tetragonal Na7Ca2Pd (space group No. 123), (105) slab | r²SCAN | surface energy σ 0.34 J/m2
trigonal AlGe2Si2As (space group No. 156), (10-12) slab | r²SCAN (remark: may be polar) | surface energy σ 1.24 J/m2
AuSiAs (space group R3m), (01-18) surface | r²SCAN (remark: may be polar) | surface energy σ 0.75 J/m2
tetragonal In4GeTe5 (space group No. 87), (310) slab | r²SCAN+rVV10 | surface energy σ 0.37 J/m2